a-Si:H with 10 at.% H (H$_{12}$Si$_{108}$ model), reaction Si-H + CH3OH → Si-OCH3 + H2 of one molecule with one Si-H bond, at one 1.5 Å bond picked as typical, with the attacked Si bonded to H at 1.50, Si at 2.38, Si at 2.39 and Si at 2.41 Å, and the leaving H to 1 Si, with the molecule beside it, before it reacts / r2SCAN+rVV10 (remark: a learned potential made the glass) / Bader charge on the attacked Si atom: 0.59 e / q$_{Bader}$(leaving H): -0.64 e / partial charge (Bader) on the molecule's O: -1.18 e / Bader effective charge of the H atom that undergoes transfer: 0.59 e